Relaxed structures from a DFT study of interstitial Au in B4C (Cm)

They can include metastable forms and reference structures, such as a clean host or a free molecule. Learned potentials proposed many of the starting structures, and made any amorphous part.

A periodic cell (AuB252C63, charge +2, net moment 1 μB), relaxed in r2SCAN with forces of up to 0.17 eV/Å left:
316
Lattice="1.4589 0 13.2618 -10.6971 -8.391 -4.4211 10.6971 -8.391 4.4211" pbc="T T T"
B -8.313 -9.087 -3.132
B -8.343 -7.379 -3.048
B -5.306 -9.737 -2.146
B -5.373 -7.007 -2.148
B -4.449 -11.188 -1.64
B -8.913 -8.33 -1.616
B -4.501 -5.589 -1.632
B -6.295 -5.584 -1.517
B -6.181 -11.187 -1.442
C -5.225 -8.374 -1.312
B -2.235 -5.601 -0.864
B -2.188 -11.188 -0.839
B -6.576 -8.369 -0.841
C -7.929 -8.391 -0.355
C -3.529 -11.188 -0.336
C -3.562 -5.594 -0.336
B -0.039 -16.747 -0.015
C -2.642 -13.981 -0.026
B -4.366 -8.387 0.009
C -2.642 -8.395 -0.026
B -0.04 -5.63 -0.015
C -2.651 -2.797 -0.026
B 0.841 -15.308 0.516
B 0.873 -12.618 0.52
B -3.501 -12.548 0.526
B -3.501 -9.829 0.527
B 0.873 -9.759 0.52
B -7.882 -9.745 0.532
B 0.84 -7.069 0.517
B -7.876 -7.026 0.52
B -3.506 -6.952 0.527
B -3.514 -4.234 0.522
B 0.811 -4.196 0.484
B 0.811 -1.398 0.485
B -2.009 -14.873 1.341
B -1.996 -13.08 1.345
B 2.382 -12.086 1.341
B 2.382 -10.291 1.342
B -1.996 -9.296 1.345
B -2.009 -7.502 1.342
B -6.369 -6.496 1.34
B 2.388 -4.902 1.285
B -2.011 -3.697 1.344
B -2.012 -1.896 1.344
B -0.596 -15.84 1.426
B -0.572 -12.095 1.428
B -6.369 -10.283 1.362
B -0.573 -10.281 1.428
B -4.946 -9.3 1.436
B -4.949 -7.484 1.434
B 2.352 -6.609 1.374
B -0.597 -6.536 1.426
B -0.605 -4.707 1.424
B -0.605 -0.887 1.424
Au 2.556 -2.799 1.82
B 0.903 -15.313 2.283
B -3.433 -12.56 2.275
B 0.942 -12.601 2.269
B 5.325 -12.556 2.272
B -7.807 -9.761 2.283
B -3.433 -9.816 2.275
B 0.943 -9.774 2.269
B 5.326 -9.82 2.272
B 0.902 -7.063 2.283
B -7.807 -7.016 2.269
B -3.435 -6.97 2.275
B 5.324 -6.978 2.273
B 0.848 -4.254 2.306
B -3.445 -4.222 2.272
B 5.39 -4.248 2.275
B 0.848 -1.34 2.306
B -2.561 -13.982 2.791
B 1.82 -11.188 2.788
B -2.562 -8.394 2.791
B 6.196 -8.397 2.789
B 1.784 -5.656 2.804
B -2.588 -2.797 2.787
B 0.022 -11.188 2.894
B -4.355 -8.393 2.904
B 4.403 -8.402 2.904
B -0.016 -5.645 2.915
C 1.061 -13.958 3.11
C -3.304 -11.188 3.101
C 5.451 -11.188 3.099
C -7.678 -8.388 3.1
C 1.061 -8.418 3.11
C -3.308 -5.595 3.098
C 5.472 -5.61 3.108
C 0.984 -2.795 3.194
B -0.279 -13.957 3.592
B -4.645 -11.188 3.582
B 4.106 -11.188 3.572
B -9.022 -8.382 3.575
B -0.279 -8.419 3.592
B 8.462 -8.384 3.557
B -4.651 -5.593 3.573
B 4.121 -5.615 3.579
B -0.372 -2.799 3.598
C -1.619 -13.986 4.082
C -5.984 -11.188 4.09
C 2.768 -11.188 4.078
C -1.619 -8.39 4.082
C 7.136 -8.392 4.085
C -5.988 -5.594 4.079
C 2.768 -5.594 4.065
C -1.686 -2.798 4.104
B 1.946 -13.98 4.419
C 3.678 -13.982 4.392
B -2.43 -11.188 4.417
C -0.696 -11.188 4.384
B 6.315 -11.188 4.419
B -6.808 -8.389 4.419
C -5.078 -8.392 4.394
B 1.946 -8.396 4.419
C 3.678 -8.394 4.392
B -2.447 -5.599 4.424
C -0.717 -5.606 4.402
B 6.331 -5.598 4.43
C 3.714 -2.796 4.436
B 1.916 -2.797 4.489
B -1.557 -12.622 4.938
B 2.819 -12.547 4.942
B -5.934 -9.826 4.945
B -1.556 -9.754 4.938
B 2.819 -9.83 4.942
B 7.183 -9.751 4.943
B -5.937 -6.952 4.941
B -1.569 -7.035 4.947
B 2.821 -6.959 4.94
B 7.191 -7.033 4.948
B -1.579 -4.166 4.955
B 2.815 -4.24 4.952
B -0.039 -12.088 5.748
B -0.039 -10.288 5.748
B -0.051 -15.881 5.761
B 1.374 -14.894 5.848
B 1.378 -13.076 5.849
B 4.325 -13.086 5.759
B 5.74 -12.097 5.849
B 5.74 -10.279 5.849
B -4.424 -9.29 5.764
B 1.378 -9.3 5.849
B 4.326 -9.29 5.759
B -7.379 -7.479 5.85
B -4.43 -7.49 5.761
B 1.374 -7.482 5.848
B 4.328 -7.489 5.761
B -0.051 -6.495 5.761
B -0.058 -4.694 5.767
B 4.329 -3.702 5.783
B -0.058 -0.9 5.767
B -2.995 -12.098 5.851
B -2.996 -10.278 5.851
B -7.381 -9.3 5.853
B -3.009 -6.508 5.857
B 5.748 -6.501 5.855
B -3.014 -4.692 5.862
B 5.751 -4.685 5.857
B 1.368 -3.712 5.878
B 1.368 -1.882 5.879
B -1.468 -12.611 6.68
B 2.893 -12.562 6.69
B -5.863 -9.805 6.694
B -1.468 -9.765 6.68
B 2.893 -9.814 6.69
B 7.252 -9.763 6.693
B -5.863 -6.961 6.69
B -1.483 -7.016 6.691
B 2.891 -6.968 6.69
B 7.262 -7.015 6.696
B -1.492 -4.173 6.697
B 2.89 -4.224 6.704
B 3.765 -13.985 7.207
B -0.589 -11.188 7.194
B -4.988 -8.383 7.208
B 3.765 -8.391 7.207
B -0.613 -5.594 7.211
B 3.764 -2.797 7.227
B 1.972 -13.985 7.319
B -2.37 -11.188 7.299
B 6.325 -11.188 7.319
B -6.791 -8.376 7.316
B 1.972 -8.391 7.319
B 10.68 -8.341 7.337
B -2.411 -5.596 7.328
B 6.342 -5.592 7.325
B 1.971 -2.797 7.341
C -1.322 -13.98 7.504
C -5.711 -11.188 7.52
C 3.028 -11.188 7.513
C -1.322 -8.396 7.504
C 7.389 -8.389 7.519
C -5.731 -5.591 7.518
C 3.019 -5.596 7.521
C -1.356 -2.797 7.517
B -2.667 -8.344 7.947
B 1.687 -11.188 7.987
B 6.046 -8.392 7.994
B 1.675 -5.603 7.996
C 0.349 -11.188 8.491
C -4.002 -8.354 8.466
C 4.709 -8.392 8.5
C 0.336 -5.594 8.498
B -0.471 -13.984 8.831
C 1.257 -13.986 8.811
B -4.794 -11.19 8.792
C -3.055 -11.188 8.79
B 3.889 -11.188 8.838
C 5.619 -11.188 8.815
C -7.551 -8.361 8.789
B -0.471 -8.393 8.831
C 1.257 -8.39 8.811
B 8.25 -8.386 8.845
C 9.979 -8.38 8.822
B -4.861 -5.583 8.838
C -3.128 -5.589 8.818
B 3.889 -5.596 8.839
C 5.62 -5.594 8.815
B -0.489 -2.797 8.838
C 1.245 -2.797 8.82
B -3.868 -12.641 9.295
B -3.87 -9.736 9.296
B 0.391 -15.421 9.359
B 4.761 -12.624 9.363
B 0.402 -12.549 9.354
B 0.402 -9.828 9.354
B 4.761 -9.753 9.363
B 9.118 -9.82 9.375
B -3.985 -7.017 9.362
B 0.391 -6.955 9.359
B 4.76 -7.033 9.361
B 9.128 -6.95 9.367
B -3.986 -4.151 9.363
B 0.382 -4.236 9.361
B 4.763 -4.16 9.366
B 0.383 -1.359 9.361
B 1.899 -14.885 10.179
B 1.904 -13.086 10.177
B -2.415 -12.082 10.173
B 6.268 -12.089 10.185
B -2.416 -10.294 10.172
B 6.268 -10.288 10.185
B -5.264 -9.877 10.154
B 1.905 -9.29 10.177
B 1.899 -7.491 10.179
B -2.477 -6.491 10.183
B 6.267 -6.495 10.182
B -2.48 -4.69 10.184
B 6.273 -4.695 10.184
B 1.89 -3.699 10.182
B 1.89 -1.895 10.182
B -1.054 -14.89 10.264
B -1.028 -13.079 10.263
B 3.32 -12.096 10.271
B 3.32 -10.28 10.271
B -1.027 -9.298 10.263
B 7.684 -9.294 10.282
B -1.054 -7.486 10.264
B 7.688 -7.478 10.278
B -5.431 -6.47 10.276
B 3.318 -6.507 10.27
B 3.316 -4.686 10.274
B -1.06 -3.706 10.27
B -1.061 -1.889 10.27
B 0.457 -15.401 11.104
B 0.471 -12.56 11.105
B 4.833 -12.608 11.112
B 0.472 -9.816 11.104
B 4.833 -9.768 11.112
B 9.205 -9.812 11.117
B 0.457 -6.975 11.104
B 4.835 -7.024 11.111
B 9.214 -6.97 11.112
B 0.451 -4.223 11.109
B 4.834 -4.18 11.114
B 0.452 -1.371 11.109
B 1.336 -13.981 11.621
B 5.709 -11.188 11.631
B 1.337 -8.396 11.621
B 10.084 -8.391 11.632
B 5.709 -5.602 11.629
B 1.316 -2.797 11.618
B -0.458 -13.982 11.739
B 3.912 -11.188 11.743
B -0.458 -8.395 11.739
B 8.286 -8.39 11.749
B 3.905 -5.61 11.736
B -0.472 -2.797 11.742
C 0.604 -11.188 11.928
C 4.966 -8.394 11.939
C 0.569 -5.603 11.926
B 3.607 -2.797 12.306
B 3.62 -13.964 12.403
B 7.997 -11.188 12.411
B 3.62 -8.412 12.403
B 8.03 -5.641 12.368
C 2.28 -13.97 12.912
C 6.66 -11.188 12.918
C 2.279 -8.407 12.911
C 11.033 -8.392 12.919
C 6.695 -5.633 12.886
C 2.281 -2.797 12.902
C 3.193 -11.188 13.235
C 7.568 -8.397 13.239
C 3.145 -5.624 13.208
B 1.46 -11.188 13.256
B 5.835 -8.402 13.259
B 6.711 -9.835 13.784
B 6.711 -6.969 13.783
B 8.217 -9.296 14.605
B 8.219 -7.494 14.604
B 5.432 -4.112 14.568
B 5.269 -13.062 14.693
B 5.269 -9.315 14.693
B 5.266 -7.516 14.698
C 11.266 -8.382 16.348

A periodic cell (AuB96C24, charge +1), relaxed in r2SCAN with forces of up to 0.18 eV/Å left:
121
Lattice="-4.8622 0 8.8409 -8.7521 -5.594 -0.0004 8.7521 -5.594 0.0004" pbc="T T T"
Au -0.87 -2.77 0.411
B 0.895 -9.723 0.515
B 0.895 -7.033 0.514
B 5.239 -6.952 0.512
B -3.478 -6.94 0.52
B -3.512 -4.215 0.507
B 0.984 -4.199 0.498
B 5.277 -4.226 0.52
B 0.993 -1.373 0.495
B -1.974 -9.275 1.344
B -1.973 -7.486 1.341
B 2.388 -6.497 1.343
B -6.362 -4.671 1.342
B -0.535 -10.222 1.426
B -4.917 -7.471 1.421
B 3.773 -7.476 1.428
B -6.322 -6.467 1.355
B -0.537 -6.533 1.43
B 2.428 -4.701 1.35
B -4.979 -3.686 1.43
B 3.834 -3.692 1.424
B -0.546 -4.784 1.499
B -0.545 -0.776 1.506
B -2.071 -3.936 1.583
B -2.069 -1.626 1.601
B -3.413 -9.798 2.265
B 0.975 -9.738 2.264
B -7.761 -6.982 2.274
B -3.412 -6.96 2.266
B 0.973 -7.019 2.262
B 5.232 -6.946 2.305
B -3.516 -4.216 2.302
B 0.988 -4.179 2.276
B -2.539 -8.378 2.786
B -6.899 -5.567 2.785
B 1.85 -5.595 2.787
B -2.61 -2.785 2.846
B -4.335 -8.38 2.896
B -8.679 -5.551 2.921
B 0.068 -5.611 2.919
B -4.403 -2.786 2.904
C 1.089 -8.378 3.078
C -3.302 -5.602 3.108
C 5.443 -5.559 3.112
C 1.076 -2.784 3.085
B -0.255 -8.378 3.561
B -4.636 -5.606 3.588
B 4.11 -5.556 3.593
B -0.258 -2.785 3.606
C -1.592 -8.378 4.073
C -5.975 -5.586 4.074
C 2.771 -5.576 4.077
C -1.606 -2.786 4.093
B -2.412 -11.178 4.409
B -6.798 -8.379 4.411
C -5.065 -8.378 4.386
B 1.954 -8.381 4.383
C -9.433 -5.57 4.385
B -2.413 -5.585 4.409
C -0.68 -5.591 4.387
C -5.097 -2.785 4.366
B -1.549 -9.737 4.932
B -1.548 -7.022 4.932
B -5.928 -6.943 4.939
B 2.822 -6.938 4.912
B -5.927 -4.228 4.911
B -1.538 -4.153 4.936
B 2.823 -4.221 4.939
B -1.535 -1.419 4.935
B -8.781 -6.475 5.746
B -0.042 -6.485 5.744
B -8.793 -4.683 5.741
B -0.027 -4.693 5.745
B -4.415 -3.696 5.716
B -4.414 -1.881 5.711
B -2.988 -10.273 5.841
B -4.415 -9.283 5.757
B -7.367 -7.469 5.844
B -4.415 -7.479 5.756
B 1.375 -7.459 5.787
B -2.989 -6.485 5.844
B -2.984 -4.67 5.837
B -7.377 -3.703 5.786
B 1.384 -3.692 5.846
B -2.985 -0.899 5.838
B 2.898 -6.951 6.645
B -5.857 -4.212 6.644
B -1.474 -9.755 6.675
B -10.205 -6.998 6.673
B -5.855 -6.954 6.688
B -1.473 -7.004 6.676
B -1.453 -4.166 6.676
B 2.897 -4.21 6.685
B -4.931 -2.785 7.104
B -4.983 -8.378 7.202
B -9.346 -5.576 7.198
B -0.593 -5.589 7.199
B -6.888 -2.785 7.191
B -6.77 -8.379 7.32
B -11.138 -5.578 7.31
B -2.386 -5.587 7.313
C -1.396 -8.379 7.485
C -5.727 -5.569 7.512
C 3.029 -5.592 7.51
C -1.205 -2.784 7.466
B -2.547 -2.792 7.857
B -2.734 -8.375 7.951
B -7.075 -5.59 7.987
B 1.679 -5.574 7.981
C -3.847 -2.786 8.401
C -4.045 -8.377 8.496
C -8.413 -5.585 8.494
C 0.343 -5.582 8.495
C -7.742 -2.791 8.607
B -4.841 -11.146 8.833
B -9.188 -8.382 8.833
C -7.471 -8.38 8.818
B -0.578 -8.381 8.832
C -11.854 -5.557 8.802
B -4.843 -5.614 8.833
C -3.103 -5.605 8.804

A periodic cell (AuB96C24, charge +1), relaxed in r2SCAN with forces of up to 0.21 eV/Å left:
121
Lattice="-4.8622 0 8.8409 -8.7521 -5.594 -0.0004 8.7521 -5.594 0.0004" pbc="T T T"
B 0.883 -9.762 0.505
B 0.884 -7.024 0.511
B 5.241 -6.961 0.504
B -3.501 -6.949 0.468
B -3.504 -4.236 0.504
B 0.871 -4.159 0.499
B 5.249 -4.243 0.473
B 0.872 -1.445 0.501
B -1.989 -9.304 1.283
B -4.956 -7.46 1.328
B -1.988 -7.483 1.27
B -6.376 -6.5 1.311
B 2.39 -6.489 1.318
B -6.36 -4.71 1.316
B 2.378 -4.698 1.306
B -1.995 -3.704 1.325
B -1.995 -1.901 1.322
B -0.562 -10.282 1.403
B 3.802 -7.488 1.41
B -0.563 -6.502 1.403
B -0.57 -4.694 1.407
B -4.947 -3.712 1.411
B 3.795 -3.718 1.35
B -0.57 -0.908 1.411
B 0.966 -9.777 2.244
B -3.436 -6.962 2.196
B 0.966 -7.012 2.247
B 5.317 -6.976 2.249
B 0.943 -4.176 2.243
B 5.321 -4.227 2.201
B 0.944 -1.427 2.246
B -3.434 -4.227 2.252
B -4.507 -8.354 2.729
B -2.491 -8.373 2.654
B -6.926 -5.605 2.768
B 1.826 -5.588 2.769
B -2.565 -2.802 2.77
B -8.719 -5.603 2.878
B 0.031 -5.594 2.882
B -4.352 -2.804 2.885
C 1.195 -8.398 3.039
C -3.31 -5.613 3.071
C 5.45 -5.596 3.074
C 1.013 -2.803 3.054
B -0.139 -8.391 3.458
B 4.097 -5.618 3.537
B -0.323 -2.81 3.523
B -4.655 -5.587 3.554
C -1.438 -8.343 4.003
C -5.354 -8.319 4.141
C -5.992 -5.581 4.065
C 2.766 -5.589 4.066
C -1.633 -2.81 4.069
C -9.441 -5.616 4.37
B -2.434 -5.588 4.397
C -0.685 -5.574 4.377
B -6.774 -2.798 4.401
C -5.055 -2.8 4.383
B 1.831 -2.805 4.401
B -2.421 -0.051 4.407
Au -3.392 -8.669 4.677
B -1.437 -9.802 4.925
B -5.954 -6.957 4.905
B -1.478 -6.98 4.914
B 2.832 -6.953 4.93
B -5.924 -4.233 4.928
B -1.562 -4.16 4.924
B 2.793 -4.222 4.929
B -1.544 -1.465 4.926
B -7.408 -7.485 5.84
B 1.387 -7.484 5.83
B -8.799 -6.515 5.754
B -0.021 -6.479 5.76
B -8.761 -4.718 5.766
B -2.992 -4.667 5.838
B -0.061 -4.687 5.753
B -7.362 -3.706 5.835
B -4.419 -3.704 5.751
B 1.328 -3.703 5.838
B -4.415 -1.914 5.75
B -2.974 -0.969 5.841
B -4.475 -7.346 5.921
B -2.989 -6.437 5.884
B -2.99 -10.428 5.974
B -4.493 -9.572 6.093
B -5.91 -6.965 6.688
B -1.466 -7.014 6.676
B 2.897 -6.979 6.676
B -10.198 -4.209 6.698
B -5.854 -4.222 6.672
B -1.482 -4.171 6.671
B 2.784 -4.238 6.717
B -1.459 -1.452 6.674
B -9.331 -5.619 7.2
B -0.606 -5.592 7.192
B -4.981 -2.804 7.195
B -6.831 -8.384 7.307
B -5.035 -8.395 7.256
B -2.388 -5.579 7.317
B -6.777 -2.804 7.304
B -11.107 -5.646 7.35
C -1.368 -8.405 7.494
C -5.733 -5.587 7.505
C 2.998 -5.629 7.526
C -1.355 -2.811 7.486
B -2.705 -8.39 8.005
B -7.067 -5.578 7.983
B 1.661 -5.629 7.992
B -2.698 -2.808 7.97
C -4.045 -8.387 8.513
C -8.402 -5.589 8.48
C 0.323 -5.603 8.479
C -4.035 -2.8 8.482
C -7.532 -8.388 8.765
B -0.49 -8.398 8.82
C -11.871 -5.61 8.801
B -4.853 -5.598 8.815
C -3.125 -5.59 8.791
C -7.507 -2.801 8.792
B -0.481 -2.802 8.783
B -4.855 -0.007 8.818

A periodic cell (AuB96C24, charge -2, net moment 1 μB), relaxed in r2SCAN with forces of up to 0.26 eV/Å left:
121
Lattice="-4.8622 0 8.8409 -8.7521 -5.594 -0.0004 8.7521 -5.594 0.0004" pbc="T T T"
B 0.004 -11.154 0.017
B -0.011 -5.599 0.012
C -2.529 -2.823 0.057
B 0.897 -9.742 0.512
B 0.898 -6.995 0.498
B -3.467 -6.932 0.504
B 5.284 -6.922 0.474
B -3.486 -4.246 0.506
B 5.31 -4.243 0.47
B 0.887 -4.144 0.529
B 0.901 -1.407 0.536
B -1.957 -9.278 1.324
B -1.96 -7.477 1.332
B 2.4 -6.453 1.305
B -6.344 -4.685 1.328
B 2.404 -4.671 1.331
B -0.547 -10.255 1.427
B -4.907 -7.485 1.417
B 3.837 -7.449 1.384
B -6.338 -6.482 1.353
B -0.553 -6.484 1.424
B -0.556 -4.673 1.426
B -4.925 -3.673 1.399
B -1.978 -3.7 1.382
B 3.848 -3.7 1.405
B -1.965 -1.878 1.352
B -0.545 -0.884 1.432
B -3.386 -9.801 2.242
B 0.974 -9.718 2.234
B 0.964 -6.979 2.208
B 5.347 -6.938 2.224
B -7.79 -6.988 2.277
B -3.403 -6.969 2.255
B -3.433 -4.2 2.251
B 0.957 -4.154 2.268
B -2.463 -8.383 2.785
B -6.917 -5.568 2.786
B 1.829 -5.573 2.768
B -2.548 -2.77 2.769
B -4.308 -8.388 2.888
C 1.154 -8.31 2.914
B -8.728 -5.564 2.897
B 0.019 -5.576 2.875
B -4.304 -2.758 2.858
C -3.357 -5.577 3.059
C 5.465 -5.585 3.064
C 1.066 -2.777 3.101
B 4.123 -5.561 3.532
B -4.676 -5.565 3.586
B -0.284 -2.774 3.561
B 0.047 -8.586 3.922
C 2.794 -5.541 4.046
C -1.51 -8.401 4.081
B 2.117 -8.366 4.134
C -6.002 -5.591 4.11
C -1.629 -2.76 4.059
C -0.797 -5.509 4.324
C -4.963 -2.67 4.341
B -6.814 -8.38 4.421
C -5.074 -8.381 4.38
C -9.511 -5.628 4.374
B -2.499 -5.563 4.375
B 6.285 -5.595 4.41
B -1.655 -9.734 4.933
B -5.944 -6.957 4.949
B -1.66 -7.03 4.886
B 2.999 -6.904 4.871
B 2.811 -4.217 4.941
B -1.618 -4.103 4.905
B -1.567 -1.421 4.924
B -6.099 -4.276 5.036
B -7.753 -3.699 5.045
B -4.451 -7.487 5.746
B -0.313 -6.259 5.655
B -8.893 -4.776 5.728
B -0.138 -4.577 5.75
B -4.421 -3.653 5.684
B -4.346 -1.871 5.708
B -3.035 -10.283 5.84
B -4.444 -9.287 5.754
B -8.84 -6.522 5.774
B -3.064 -6.469 5.817
B -3.046 -4.651 5.791
B -2.987 -0.903 5.84
B -7.38 -7.47 5.865
B 1.361 -3.686 5.86
Au 1.195 -7.424 6.091
B -7.287 -4.137 6.486
B -1.512 -9.763 6.68
B -5.854 -6.956 6.71
B -1.562 -6.956 6.659
B 2.89 -4.222 6.701
B -1.565 -4.113 6.67
B -1.512 -1.414 6.69
B -5.618 -1.312 6.738
B -5.6 -4.278 6.755
B -4.983 -8.386 7.2
B -0.706 -5.516 7.21
B -4.853 -2.789 7.242
B -6.771 -8.381 7.328
B -11.179 -5.597 7.323
B -9.418 -5.612 7.256
B -2.469 -5.54 7.302
C -1.339 -8.359 7.485
C -5.672 -5.627 7.548
C 3.099 -5.568 7.542
C -1.326 -2.77 7.508
B 1.648 -5.871 7.636
B -6.519 -2.915 7.557
B -7.167 -5.31 7.661
B -2.677 -8.373 7.986
B -2.634 -2.771 8.031
C 0.377 -5.575 8.406
C -4.018 -8.373 8.483
C -8.399 -5.61 8.489
C -3.95 -2.775 8.55
B -9.191 -8.386 8.825
C -7.473 -8.376 8.807
C -11.872 -5.59 8.818
C -3.143 -5.55 8.798
B -9.193 -2.78 8.812

A periodic cell (AuB96C24, charge -2, net moment 1 μB), relaxed in r2SCAN with forces of up to 0.45 eV/Å left:
121
Lattice="-4.8622 0 8.8409 -8.7521 -5.594 -0.0004 8.7521 -5.594 0.0004" pbc="T T T"
B 4.96 -6.889 0.399
B 0.892 -9.762 0.502
B 0.951 -7.091 0.517
B -3.49 -6.963 0.478
B -3.787 -4.347 0.477
B 0.948 -4.221 0.517
B 5.241 -4.244 0.473
B 0.915 -1.427 0.511
B -2.104 -1.493 0.612
Au -1.807 -3.791 0.985
B -1.988 -9.314 1.302
B -1.971 -7.515 1.303
B -6.319 -6.493 1.334
B -6.376 -4.699 1.326
B 2.441 -4.72 1.348
B -0.526 -10.264 1.409
B -4.916 -7.489 1.411
B 3.786 -7.523 1.438
B -0.473 -6.612 1.428
B 2.422 -6.52 1.364
B -5.02 -3.72 1.448
B 3.832 -3.707 1.419
B -0.315 -4.926 1.49
B -0.437 -0.824 1.478
B -1.589 -1.909 2.049
B -3.411 -6.988 2.239
B 5.333 -4.226 2.235
B -3.317 -1.382 2.173
B 1.008 -7.066 2.279
B -7.688 -7.017 2.256
B -3.593 -4.265 2.32
B -7.783 -4.178 2.265
B 1.022 -4.19 2.293
B -2.543 -8.407 2.756
B -6.878 -5.586 2.775
B 1.889 -5.62 2.798
B -4.35 -8.401 2.883
B 0.111 -5.663 2.941
B -8.648 -5.57 2.903
B -4.396 -2.838 2.906
C 5.465 -5.612 3.039
B -2.629 -2.857 3.002
C 1.114 -8.42 3.086
C -3.305 -5.643 3.09
C 0.927 -2.786 3.059
B -0.634 -2.61 3.212
B -0.239 -8.414 3.548
B -4.645 -5.575 3.555
B 4.141 -5.599 3.554
C -1.587 -8.412 4.042
C -5.974 -5.596 4.085
C 2.818 -5.597 4.084
C -1.695 -2.882 4.246
C -5.116 -8.39 4.362
C -9.44 -5.623 4.369
B -2.438 -5.615 4.41
C -0.695 -5.61 4.386
B -6.787 -2.813 4.397
C -5.087 -2.802 4.394
B 1.819 -2.805 4.388
B -2.436 -0.033 4.384
B -1.566 -9.783 4.901
B -5.97 -6.971 4.927
B -1.565 -7.049 4.913
B 2.828 -6.957 4.93
B 2.792 -4.219 4.923
B -5.941 -4.253 4.953
B -1.568 -4.202 4.984
B -1.589 -1.483 4.955
B -4.461 -9.291 5.74
B -8.819 -6.515 5.739
B -0.057 -6.504 5.733
B -8.816 -4.717 5.731
B -0.055 -4.717 5.745
B -3.027 -10.296 5.803
B -7.409 -7.492 5.835
B -4.462 -7.499 5.751
B 1.369 -7.468 5.762
B -3.019 -6.525 5.829
B -7.395 -3.718 5.798
B -4.445 -3.72 5.781
B 1.346 -3.719 5.834
B -4.44 -1.915 5.766
B -3.025 -0.913 5.836
B -3.02 -4.728 5.858
B -1.509 -9.794 6.637
B -1.494 -7.036 6.646
B -5.907 -6.959 6.694
B 2.876 -6.944 6.678
B -5.895 -4.24 6.709
B -1.505 -4.208 6.688
B 2.861 -4.239 6.675
B -1.509 -1.434 6.673
B -5.031 -8.397 7.186
B -9.372 -5.627 7.158
B -0.603 -5.593 7.163
B -5.028 -2.802 7.206
B -6.907 -2.744 7.193
B -6.808 -8.405 7.288
B -11.161 -5.597 7.283
B -2.384 -5.637 7.3
C -1.464 -8.418 7.43
C 2.993 -5.566 7.504
C -1.374 -2.816 7.505
C -5.771 -5.625 7.562
B -2.788 -8.424 7.906
B -2.717 -2.812 7.976
B 1.766 -5.888 8.321
B -7.031 -5.326 8.333
C -8.496 -5.625 8.444
C 0.263 -5.551 8.439
C -4.076 -8.421 8.484
C -4.051 -2.821 8.505
C -7.813 -2.601 8.511
B -4.808 -11.176 8.77
C -7.506 -8.404 8.778
B -0.622 -8.423 8.759
B -4.758 -5.677 8.795
C -3.06 -5.653 8.799
C -11.851 -5.58 8.785
B -0.484 -2.803 8.818

A periodic cell (AuB96C24, charge +2, net moment 1 μB), relaxed in r2SCAN with forces of up to 0.23 eV/Å left:
121
Lattice="-4.8622 0 8.8409 -8.7521 -5.594 -0.0004 8.7521 -5.594 0.0004" pbc="T T T"
B 0.997 -9.831 0.495
B -3.506 -6.97 0.491
B 0.999 -6.963 0.494
B 5.278 -6.959 0.519
B -3.471 -4.241 0.519
B 5.25 -4.232 0.49
B 0.921 -4.136 0.512
B 0.92 -1.469 0.511
Au -0.822 -8.385 0.76
B -6.349 -6.516 1.344
B 2.404 -4.688 1.343
B -1.966 -3.691 1.341
B -1.967 -1.914 1.339
B -4.971 -7.499 1.422
B 3.844 -7.489 1.428
B 2.441 -6.489 1.359
B -6.309 -4.714 1.356
B -0.522 -4.618 1.418
B -4.908 -3.709 1.429
B 3.782 -3.701 1.426
B -0.522 -0.983 1.42
B -0.508 -10.443 1.487
B -0.506 -6.345 1.492
B -2.098 -9.708 1.573
B -2.099 -7.075 1.586
B -3.528 -6.978 2.318
B 1.016 -6.993 2.298
B -7.737 -4.207 2.299
B -3.4 -4.219 2.267
B 0.989 -4.157 2.272
B 5.231 -4.219 2.319
B -3.403 -1.385 2.267
B 0.989 -1.448 2.27
B -6.876 -5.621 2.797
B 1.878 -5.578 2.798
B -2.528 -2.801 2.79
B -4.41 -8.396 2.913
B -2.589 -8.394 2.855
B -8.66 -5.63 2.935
B 0.095 -5.569 2.938
B -4.324 -2.802 2.905
C 1.092 -8.398 3.1
C -3.278 -5.576 3.106
C 5.474 -5.621 3.105
C 1.1 -2.8 3.095
B -4.615 -5.581 3.593
B 4.139 -5.618 3.597
B -0.244 -2.804 3.577
B -0.235 -8.398 3.652
C -1.599 -8.396 4.092
C -5.952 -5.601 4.087
C 2.8 -5.596 4.087
C -1.583 -2.804 4.076
C -5.088 -8.396 4.382
B -11.15 -5.603 4.414
C -9.418 -5.61 4.393
B -2.397 -5.599 4.415
C -0.665 -5.587 4.394
B -6.776 -2.803 4.421
C -5.05 -2.802 4.392
B 1.963 -2.805 4.405
B -1.53 -9.766 4.944
B -5.916 -6.958 4.932
B -1.529 -7.03 4.945
B 2.839 -6.958 4.945
B -5.913 -4.24 4.944
B -1.536 -4.16 4.937
B 2.838 -4.242 4.933
B -1.535 -1.448 4.935
B -4.405 -9.303 5.735
B -4.405 -7.496 5.731
B -2.978 -10.285 5.844
B -7.364 -7.478 5.812
B 1.398 -7.486 5.849
B -8.78 -6.504 5.751
B -2.978 -6.511 5.845
B -0.02 -6.499 5.757
B -8.771 -4.706 5.752
B -2.98 -4.692 5.843
B -0.028 -4.701 5.752
B -4.404 -3.705 5.761
B 1.389 -3.72 5.813
B -4.403 -1.903 5.759
B -2.98 -0.913 5.844
B -7.355 -3.711 5.851
B -5.843 -6.969 6.673
B -1.454 -7.021 6.685
B 2.91 -6.972 6.691
B -10.205 -4.182 6.683
B -5.842 -4.225 6.691
B -1.461 -4.178 6.677
B 2.91 -4.232 6.672
B -1.461 -1.428 6.675
B -4.945 -8.396 7.138
B -6.832 -8.398 7.234
B -9.339 -5.604 7.199
B -0.589 -5.598 7.201
B -4.971 -2.802 7.206
B -11.127 -5.609 7.31
B -2.375 -5.592 7.311
B -6.76 -2.802 7.323
C -1.257 -8.4 7.494
C -5.709 -5.604 7.523
C 3.043 -5.594 7.524
C -1.367 -2.803 7.482
B -2.592 -8.39 7.934
B -2.709 -2.8 7.938
B -7.063 -5.584 7.977
B 1.689 -5.614 7.979
C -3.928 -8.398 8.415
C -8.402 -5.59 8.493
C 0.349 -5.609 8.492
C -4.02 -2.802 8.489
C -7.702 -8.397 8.623
C -11.837 -5.635 8.802
C -3.084 -5.564 8.803
B -4.815 -5.545 8.825
B -9.189 -2.804 8.836
C -7.469 -2.802 8.815
B -0.55 -2.806 8.825
B -4.815 -0.059 8.824
